At the r2SCAN level, CsIrSe2 in P-3m1 shows a V/N of 26 Å^3/atom.